We ran transition-state theory with Eckart tunneling on r²SCAN-D4//ωB97X-D3(BJ) on the gas-phase reaction MoCp2 + Si(OH)(OSiH3)3 → MoH(OSi(OSiH3)3)Cp2 (second reactant: a molecular model of a lone silanol; surface modeled: silica) (remark: not checked against measurements; needs a change of spin, so may be far slower; another path, which needs no crossing of spins, may set the rate) and found that its log10 k (k in cm³ molecule⁻¹ s⁻¹, 100 °C, singlet path, high-pressure limit) is -18.7, its log10 k (k in cm³ molecule⁻¹ s⁻¹, 200 °C, singlet path, high-pressure limit) is -18.4, its log10 k (k in cm³ molecule⁻¹ s⁻¹, 300 °C, singlet path, high-pressure limit) is -18.2 and its log10 k (k in cm³ molecule⁻¹ s⁻¹, 400 °C, singlet path, high-pressure limit) is -18.1.
We ran transition-state theory with Eckart tunneling on r²SCAN-D4//ωB97X-D3(BJ) on the gas-phase abstraction Sn(CH3)4 + NH2 → Sn(CH2)(CH3)3 + NH3 and found that its log10(k∞/cm³ molecule⁻¹ s⁻¹) at 100 °C is -13.8, its log10(k∞/cm³ molecule⁻¹ s⁻¹) at 200 °C is -13.5, its log10(k∞/cm³ molecule⁻¹ s⁻¹) at 300 °C is -13.3 and its log10(k∞/cm³ molecule⁻¹ s⁻¹) at 400 °C is -13.1.
When the gas-phase proton-transfer reaction TiClI3 + HCl → TiCl2I2 + HI is calculated with transition-state theory with Eckart tunneling on ωB97M-V//ωB97X-D3(BJ) (remark: this method missed its lab check on rates), the log10(k∞/cm³ molecule⁻¹ s⁻¹) at 100 °C is -21.3, the log10(k∞/cm³ molecule⁻¹ s⁻¹) at 200 °C is -19.4, the log10(k∞/cm³ molecule⁻¹ s⁻¹) at 300 °C is -18.1 and the log10(k∞/cm³ molecule⁻¹ s⁻¹) at 400 °C is -17.2.
When the gas-phase proton-transfer reaction W(OH)2Cl4 + H2O → W(OH)3Cl3 + HCl is calculated with transition-state theory with Eckart tunneling on ωB97M-V//ωB97X-D3(BJ) (remark: this method missed its lab check on rates), the log10(k∞/cm³ molecule⁻¹ s⁻¹) at 100 °C is -23.1, the log10(k∞/cm³ molecule⁻¹ s⁻¹) at 200 °C is -21.1, the log10(k∞/cm³ molecule⁻¹ s⁻¹) at 300 °C is -19.9 and the log10(k∞/cm³ molecule⁻¹ s⁻¹) at 400 °C is -18.9.
When gas-phase ligand exchange between CuI and SiCl4 to form CuCl and SiCl3I is calculated with transition-state theory with Eckart tunneling on r²SCAN-D4//ωB97X-D3(BJ) (remark: not checked against measurements), the log10(k∞/cm³ molecule⁻¹ s⁻¹) at 100 °C is -17.7, the log10(k∞/cm³ molecule⁻¹ s⁻¹) at 200 °C is -15.8, the log10(k∞/cm³ molecule⁻¹ s⁻¹) at 300 °C is -14.6 and the log10(k∞/cm³ molecule⁻¹ s⁻¹) at 400 °C is -13.8.
When the gas-phase oxidative addition Cu(acac) + N2H4 → Cu(acac)(NH2)2 (acac: acetylacetonate) is calculated with transition-state theory with Eckart tunneling on PW6B95-D3(BJ)//ωB97X-D3(BJ) (remark: the same calculation in ωB97M-V missed its lab check on rates; spin-contaminated; may be far slower at low pressure; the pair may be trapped as a complex), the log10(k∞/cm³ molecule⁻¹ s⁻¹) at 100 °C is -19.7, the log10(k∞/cm³ molecule⁻¹ s⁻¹) at 200 °C is -18.5, the log10(k∞/cm³ molecule⁻¹ s⁻¹) at 300 °C is -17.7 and the log10(k∞/cm³ molecule⁻¹ s⁻¹) at 400 °C is -17.1.
We ran transition-state theory with Eckart tunneling on PW6B95-D3(BJ)//ωB97X-D3(BJ) on the gas-phase reaction of Al(CH3CH(CH3)O)(CH3)2 with CH3OH to form Al(CH3O)(CH3)2 and CH3CH(CH3)OH (remark: the same calculation in ωB97M-V missed its lab check on rates; overstated, as the saddle lies below the reactants) and found that its log10(k∞/cm³ molecule⁻¹ s⁻¹) at 100 °C is -9.6, its log10(k∞/cm³ molecule⁻¹ s⁻¹) at 200 °C is -9.7, its log10(k∞/cm³ molecule⁻¹ s⁻¹) at 300 °C is -10.2 and its log10(k∞/cm³ molecule⁻¹ s⁻¹) at 400 °C is -10.9.
When gas-phase ligand exchange between Ti(CH3)Cl3 and Zn(C2H5)2 to form Ti(C2H5)(CH3)Cl2 and Zn(C2H5)Cl is calculated with transition-state theory with Eckart tunneling on r²SCAN-D4//ωB97X-D3(BJ) (remark: not checked against measurements; part of the path wasn't followed, so the barrier may be higher; overstated, as the saddle lies below the reactants), the log10(k∞/cm³ molecule⁻¹ s⁻¹) at 100 °C is -16.8, the log10(k∞/cm³ molecule⁻¹ s⁻¹) at 200 °C is -16.6, the log10(k∞/cm³ molecule⁻¹ s⁻¹) at 300 °C is -16.5 and the log10(k∞/cm³ molecule⁻¹ s⁻¹) at 400 °C is -16.4.
When the gas-phase proton-transfer reaction SiF3OCH3 + CH3OH → SiF2(OCH3)2 + HF is calculated with transition-state theory with Eckart tunneling on PW6B95-D3(BJ)//ωB97X-D3(BJ) (remark: the same calculation in ωB97M-V missed its lab check on rates), the log10(k∞/cm³ molecule⁻¹ s⁻¹) at 100 °C is -26.2, the log10(k∞/cm³ molecule⁻¹ s⁻¹) at 200 °C is -23.8, the log10(k∞/cm³ molecule⁻¹ s⁻¹) at 300 °C is -22.2 and the log10(k∞/cm³ molecule⁻¹ s⁻¹) at 400 °C is -21.1.
When the gas-phase abstraction reaction between Ni(acac)2 and NH2 producing Ni(CH3C(O)CHC(CH2)O)(acac) plus NH3 (acac: acetylacetonate) is calculated with transition-state theory with Eckart tunneling on ωB97M-V//ωB97X-D3(BJ) (remark: not checked against measurements; a ground state's spin is unsure), the log10(k∞/cm³ molecule⁻¹ s⁻¹) at 100 °C is -17.2, the log10(k∞/cm³ molecule⁻¹ s⁻¹) at 200 °C is -16.6, the log10(k∞/cm³ molecule⁻¹ s⁻¹) at 300 °C is -16.2 and the log10(k∞/cm³ molecule⁻¹ s⁻¹) at 400 °C is -15.8.
We ran transition-state theory with Eckart tunneling on ωB97M-V//ωB97X-D3(BJ) on the gas-phase proton-transfer reaction W(CH3)5(OH) + H2O → W(CH3)4(OH)2 + CH4 (remark: this method missed its lab check on rates) and found that its log10(k∞/cm³ molecule⁻¹ s⁻¹) at 100 °C is -20.7, its log10(k∞/cm³ molecule⁻¹ s⁻¹) at 200 °C is -19.5, its log10(k∞/cm³ molecule⁻¹ s⁻¹) at 300 °C is -18.7 and its log10(k∞/cm³ molecule⁻¹ s⁻¹) at 400 °C is -18.1.
We ran transition-state theory with Eckart tunneling on CCSD(T)//ωB97X-D3(BJ) on the gas-phase protolysis In(CH3)3 + (CH3)2NNH2 → In(CH3N(CH3)NH)(CH3)2 + CH4 (remark: the same calculation in ωB97M-V missed its lab check on rates; its basis overbinds saddles with such heavy atoms, so the barrier is probably too low) and found that its log10(k∞/cm³ molecule⁻¹ s⁻¹) at 100 °C is -22.6, its log10(k∞/cm³ molecule⁻¹ s⁻¹) at 200 °C is -21.3, its log10(k∞/cm³ molecule⁻¹ s⁻¹) at 300 °C is -20.3 and its log10(k∞/cm³ molecule⁻¹ s⁻¹) at 400 °C is -19.6.
When the gas-phase protolysis Pt(CH3)3Cp + N2H4 → Pt(NH2NH)(CH3)2Cp + CH4 is calculated with transition-state theory with Eckart tunneling on r²SCAN-D4//ωB97X-D3(BJ) (remark: the same calculation in ωB97M-V missed its lab check on rates), the log10(k∞/cm³ molecule⁻¹ s⁻¹) at 100 °C is -35.1, the log10(k∞/cm³ molecule⁻¹ s⁻¹) at 200 °C is -31.1, the log10(k∞/cm³ molecule⁻¹ s⁻¹) at 300 °C is -28.3 and the log10(k∞/cm³ molecule⁻¹ s⁻¹) at 400 °C is -26.2.
When the gas-phase abstraction Rh(EtCp)(cod) + H → Rh(cyclo[C(CHCH3)CHCHCHCH])(cod) + H2 (cod: 1,5-cyclooctadiene) is calculated with transition-state theory with Eckart tunneling on PW6B95-D3(BJ)//ωB97X-D3(BJ) (remark: not checked against measurements), the log10(k∞/cm³ molecule⁻¹ s⁻¹) at 100 °C is -11.6, the log10(k∞/cm³ molecule⁻¹ s⁻¹) at 200 °C is -11.4, the log10(k∞/cm³ molecule⁻¹ s⁻¹) at 300 °C is -11.3 and the log10(k∞/cm³ molecule⁻¹ s⁻¹) at 400 °C is -11.1.
When the gas-phase abstraction Al(CH3CH(CH3)O)(CH3)2 + O → Al(CH3CH(CH3)O)(CH2)(CH3) + OH is calculated with transition-state theory with Eckart tunneling on ωB97M-V//ωB97X-D3(BJ) (remark: in ωB97M-V at 300 °C it's limited by collisions, so only an upper bound; overstated, as the saddle lies below the reactants; the pair may be trapped as a complex), the log10(k∞/cm³ molecule⁻¹ s⁻¹) at 100 °C is -9.2, the log10(k∞/cm³ molecule⁻¹ s⁻¹) at 200 °C is -9.2, the log10(k∞/cm³ molecule⁻¹ s⁻¹) at 300 °C is -9.1 and the log10(k∞/cm³ molecule⁻¹ s⁻¹) at 400 °C is -9.1.
We ran transition-state theory with Eckart tunneling on r²SCAN-D4//ωB97X-D3(BJ) on the gas-phase abstraction Cu(P(CH3)3)Cp + H → Cu(P(CH2)(CH3)2)Cp + H2 (remark: not checked against measurements) and found that its log10(k∞/cm³ molecule⁻¹ s⁻¹) at 100 °C is -10.9, its log10(k∞/cm³ molecule⁻¹ s⁻¹) at 200 °C is -10.8, its log10(k∞/cm³ molecule⁻¹ s⁻¹) at 300 °C is -10.7 and its log10(k∞/cm³ molecule⁻¹ s⁻¹) at 400 °C is -10.6.